K2FeRuS6 (R3m) was studied in DFT (PBEsol), where its ΔH_f equals -0.61 eV/atom.
La4N2O3(010) surface (C2/m) (7.3 Å thick film) was studied in r2SCAN+rVV10, where its surface energy σ equals 1.20 J/m^2.
Within r2SCAN+rVV10, neutral V_Ge (site 2 of 4) in Co3NiGe8 (C2) (supercell size: 36 atoms, reference: pure elements) is found to have a formation enthalpy of 1.63 eV.
Lu_Mn in AlB2-type MnB2 (P6/mmm) (1/8 substitution) was studied in hybrid DFT (HSE06), where its N(E) within ~0.4 eV of E_F equals 0.138 states/eV per atom, its near-E_F spin polarization equals 2.19 %, its total spin magnetic moment of the cell equals 2.586 μB and its maximum local spin moment equals 3.941 μB.
SrAgCu(11-20) surface (P-6m2) (8.9 Å thick film) was studied in PET-OMAD-S (machine-learned potential), where its surface energy σ equals 0.79 J/m^2.
BaAl2Sn2 (P4/nmm) was studied in PET-OMAD-S (machine-learned potential), where its cell volume per atom equals 26.6 Å^3/atom.
Neutral V_Na in NaAgF6 (R-3) (supercell of 32 atoms) was studied in DFT (r2SCAN), where its average displacement of first-nearest-neighbor atoms away from the defect site equals -0.004 Å and its maximum displacement of a host atom from its unrelaxed position equals 0.040 Å.
Ti2MnSe4S2 (C2/m) was studied in DFT (r2SCAN), where its computed energy gap equals 0.00 eV.
Mg3Pb4Se7(100) surface (C2/m) (8.3 Å thick film) was studied in vdW-DF2, where its computed energy gap equals 0.75 eV.
Within HLE17, the (001) surface of Au3InSbBi (P21/m) (8.8 Å film) is found to have a WF of 5.19 eV.
Within DFT (r2SCAN), Pd3CuZn(001) surface (Cmcm) (8.1 Å thick film) is found to have a surface energy σ of 1.61 J/m^2.
Within HSE12s, Ga substituting for Si (next to 3 Ni and 6 Ti) in TiNiSi (P-62m) (1 in 9) is found to have a N(E) within ~0.4 eV of E_F of 0.408 states/eV per atom.
Li4CuBr5 (Cm) was studied in DFT (r2SCAN), where its length of lattice vector a equals 7.098 Å, its lattice parameter b equals 12.29 Å and its cell length c equals 16.92 Å.
Ta2Ru (Fmmm) was studied in hybrid DFT (HSE06), where its computed energy gap equals 0.00 eV.
MgZn3Pt6Si2 (R3m) was studied in rev-vdW-DF2 (remark: doubtful: it includes the strain energy of another functional's geometry), where its ΔH_f equals -0.46 eV/atom.
A (110) film of Bi3SbS6 (about 8 Å thick (on the ordered crystal's own axes), with O for the outermost S) was studied in DFT (PBEsol), where its avg. NN distance r_NN equals 2.302 Å, its out-of-plane distance between the outermost atoms equals 5.492 Å and its nearest-neighbor distance between a substituted site and the rest of the film equals 1.962 Å.
Within optB88-vdW, Sr6LiMgPd6 (C2/m) is found to have a N(E) within ~0.4 eV of E_F of 0.436 states/eV per atom.
Hf2ZrRu9C3 (P-3m1) was studied in DFT (r2SCAN), where its N(E) within ~0.4 eV of E_F equals 0.302 states/eV per atom and its energy of mixing ΔE_mix (reference states: HfRu3C and ZrRu3C, both in space group Pm-3m) equals 0.492 meV atom⁻¹.
Within hybrid DFT (HSE06), Ir_Rh (14-fold site) in Rh3Ga4 (R-3m) (1/12 substitution) is found to have a N(E) within ~0.4 eV of E_F of 0.352 states/eV per atom.
Within r2SCAN+rVV10, Ruddlesden-Popper Sr3Fe2O6(101) surface (I4/mmm) (7.5 Å thick film) (remark: not the ground state) is found to have an E_vac − E_VBM of 3.58 eV.
Within HSEsol, the (110) surface of MnCoPtGa (F-43m) (8.4 Å film) is found to have a N(E) within ~0.2 eV of E_F of 0.279 states/eV per atom, a near-E_F spin polarization of -7.67 % and a maximum local spin moment of 4.277 μB.
In substituting for Ga in Sc2GaAl2N5 (R-3m) (1 in 4) was studied in PET-OMAD-S (machine-learned potential), where its substitutional energy equals 1.47 eV.
Within PET-OMat-S (machine-learned potential), Co8InGaAl6 (Fmmm) is found to have a G_Hill of 80.70 GPa, an isotropic Young's modulus in the Voigt–Reuss–Hill (VRH) scheme of 208.7 GPa, a maximum phonon frequency at Γ (simulation cell) of 369.4 1/cm, an energy of mixing ΔE_mix (reference states: Co4GaAl3 and Co4InAl3, both in space group Pmmm) of 8.073 meV atom⁻¹, a ν_H of 0.293 and a polycrystalline longitudinal sound velocity of 6.275 km s⁻¹.
The (10-10) surface of TiMo2 (P-3m1) (7.6 Å film) was studied in DFT-LDA, where its WF equals 4.42 eV.